Calculated properties

Task: estimate the MACE-MPA-0 (machine-learned potential) result for In3ZnAu2 [Pn-3m] (remark: without LO-TO splitting).
Answer: ω_max(Γ) 146 cm^-1

Task: estimate the PET-OMAD-S (machine-learned potential) result for AlIn5As4Sb2 [P3m1].
Answer: Voigt–Reuss–Hill shear modulus 22.69 GPa, E_VRH 59.09 GPa, elastic stiffness c11 82.50 GPa, elastic stiffness c12 34.21 GPa, elastic stiffness c13 30.14 GPa and elastic stiffness c33 93.97 GPa

Task: estimate the GGA-PBEsol result for FeB4 [Pnnm] (+3% biaxial strain in the (001) plane, other dimensions held).
Answer: mean density of states in a window of roughly ±0.2 eV centred on E_F 0.409 states/eV per atom, strain energy per atom 28.20 meV/atom and direction-averaged in-plane stress σ_ip (positive for tension) 20.27 GPa

Task: estimate the r²SCAN result for ordered Hg0.375Zn0.625S0.75Se0.25 [P3m1] (-0.8% biaxial strain in the (0001) plane).
Answer: strain energy per atom 1.043 meV/atom and direction-averaged in-plane stress σ_ip (positive for tension) -0.891 GPa

Task: estimate the HSE result for IrSi [P2_1/c] (+1.2% biaxial strain in the (001) plane).
Answer: strain energy per atom 4.816 meV/atom and direction-averaged in-plane stress σ_ip (positive for tension) 4.679 GPa

Task: estimate the HSEsol result for PtRbCsCl4Br2 [I-4m2].
Answer: calculated VBM–CBM gap 2.76 eV

Task: estimate the r²SCAN result for CuAg7 [Fm-3m].
Answer: mean atomic volume 16.6 Å³/atom

Task: estimate the HSE06+D3 result for C9H11ClN2O [P-1] (at 2 GPa).
Answer: calculated minimum direct band gap 3.589 eV

Task: estimate the HSE result for Ga2CuPd [P4/mmm].
Answer: mean atomic volume 14.2 Å³/atom

Q: What does PET-OMat-S (machine-learned potential) give for Sn2HgPbSeS3 [Cm] (remark: without LO-TO splitting)?
A: The ω_max(Γ) is 218 cm^-1.

Q: What does EAM (force field) give for Ag3Pt5 [R-3m]?
A: The Voigt–Reuss–Hill shear modulus is 62.89 GPa, the E_VRH is 173.1 GPa, the elastic stiffness c11 is 347.7 GPa, the elastic stiffness c12 is 200.7 GPa, the elastic stiffness c13 is 176.3 GPa and the elastic stiffness c33 is 304.3 GPa.

Q: What does optPBE-vdW give for PbSrCl6 [R-3]?
A: The elastic stiffness c33 is 56.48 GPa, the elastic stiffness c44 is 11.98 GPa and the Poisson's ratio (Voigt–Reuss–Hill average) is 0.299.

Task: estimate the WC result for Al2In2NAs3 [Amm2] (remark: doubtful: the average over energy may be far from the value at the Fermi level itself, and can even change the other way).
Answer: mean density of states in a window of roughly ±0.2 eV centred on E_F 0.130 states/eV per atom

Q: What does r²SCAN give for Au2ScAsSe4 [I-4]?
A: The effective mass of electrons is 0.41 m0.

Task: estimate the HSE result for Ni3Sb2 [Ibam].
Answer: mean atomic volume 15.5 Å³/atom

Q: What does HSE give for CaKSbCl6 [P312] (remark: doubtful: two programs disagree under PBEsol)?
A: The directionally averaged hole effective mass (harmonic mean) is 6.300 m0.

Q: What does DFT-LDA give for TaPd [P4/nmm]?
A: The elastic stiffness c13 is 194.0 GPa, the elastic stiffness c33 is 340.1 GPa, the elastic stiffness c44 is 126.7 GPa and the Poisson's ratio (Voigt–Reuss–Hill average) is 0.372.

Task: estimate the SevenNet-l3i5 (machine-learned potential) result for Pt4Rh [I4/m].
Answer: bulk modulus K 238 GPa

Q: What does DFT-LDA give for TiSnSe2Te2 [P2/m] (remark: without LO-TO splitting)?
A: The ω_max(Γ) is 267 cm^-1.

Q: What does GGA-PBEsol give for ZnMnSc2 [Cmmm] (spins parallel)?
A: The lattice constant a is 4.471 Å, the unit-cell edge length b is 4.475 Å, the c-axis length is 6.801 Å, the D_calc is 5.132 g/cm3 and the mean nearest-neighbour distance is 2.775 Å.

Task: estimate the HSE result for CoPtGeSi3 [R3m].
Answer: bulk modulus K 169 GPa

Task: estimate the HLE17 result for ordered BiIn0.5Ga0.5CO [P3m1] (on the lattice of Y2InGaC2O2).
Answer: calculated minimum direct band gap 1.197 eV

Task: estimate the M06-2X result for C5H5I3Zr [P2_1/m] (at 1.5 GPa).
Answer: calculated minimum direct band gap 5.804 eV

Task: estimate the HSE result for Mg2PbCl6 [P-31m] (+3.38% shear strain between [1-100] and [11-20]).
Answer: mean nearest-neighbour distance 2.539 Å, distance from magnesium to the closest atom in its first coordination shell 2.490 Å and longest Mg–neighbour distance in the first coordination sphere 2.518 Å